Computed values

At the vdW-DF-cx level, cubic CaSiF6 [Fm-3m] shows a conduction-band effective mass of 0.57 m_0. According to DFT-LDA, tetragonal Cd4ZnTe5 [I-4m2] has a conduction-band effective mass of 0.06 m_0. According to GGA-PBEsol, rhombohedral In2Al2P3Sb [R3m] has a conduction-band effective mass of 0.09 m_0. According to HSEsol, triclinic AgBiW2O8 [P-1] has a conduction-band effective mass of 0.94 m_0.